## Ti<sub>5</sub>Fe<sub>2</sub>Ru<sub>8</sub>Sn<sub>2</sub>Si<sub>3</sub>(42-1) surface in C2/m, spin polarization neglected
r²SCAN+rVV10 results
vacuum work function: 4.48 eV

## Ca3Ta4O12F2 in R-3m, (10-11) surface
r²SCAN results
γ<sub>surf</sub>: 1.21 J/m²

## GaAlGe<sub>5</sub>O<sub>13</sub> in P-1
G0W0 with the Bethe-Salpeter equation (from r²SCAN) results
calculated optical gap E<sub>opt</sub> from G_0W_0 plus the Bethe-Salpeter equation: 4.73 eV
G0W0-BSE energy of the first direct exciton: 4.76 eV
calculated exciton binding energy included in the optical gap: 0.28 eV

## SrCu2SiSe4 in P3121
r²SCAN+rVV10 results
density ρ: 5.06 g cm⁻³
formation energy with respect to competing phases: 11 meV per atom
atomization energy per atom: 4.10 eV atom⁻¹

## Ga<sub>2</sub>AlSe<sub>2</sub>S<sub>2</sub>(0001) surface in P6<sub>3</sub>/mmc
r²SCAN+rVV10 results
electron affinity at the semilocal level: 5.63 eV
ionisation energy I at the semilocal level: 7.46 eV

## Ba2HfSe2S2 in I4/mmm
HSE results
calculated band-gap energy: 1.37 eV

## MgAl<sub>4</sub>SiAs<sub>6</sub> in P-42<sub>1</sub>m
r²SCAN results
enthalpy of formation: -0.55 eV atom⁻¹

## CuBe2AlTe4 in Pmn21
r²SCAN+rVV10 results
calculated band-gap energy: 1.72 eV

## Sr<sub>4</sub>HfO<sub>6</sub> in R-3c
HSE results
calculated band-gap energy: 5.37 eV

## Rb2Nb6P3S6 in P-62m
r²SCAN results
volume: 20.2 A^3/atom

## NaNd<sub>3</sub>SiS<sub>7</sub> in P6<sub>3</sub>
r²SCAN results
volume: 22.0 A^3/atom

## Cs2NbI4F2 in I4/mmm, (103) surface
r²SCAN+rVV10 results
γ<sub>surf</sub>: 0.20 J/m²

## magnesium thioindate(101) surface in I-42m
r²SCAN results
γ<sub>surf</sub>: 0.59 J/m²

## HfP2S6 in R3
r²SCAN results
total magnetic moment per atom: 0.00 μB/atom

## Zn<sub>2</sub>Ge<sub>3</sub>Ta<sub>2</sub>O<sub>13</sub>(101) surface in P-1
r²SCAN results
γ<sub>surf</sub>: 1.06 J/m²

## NaPrTe2 in I4/mcm
HSE results
remark: 4f levels left out
calculated band-gap energy: 0.50 eV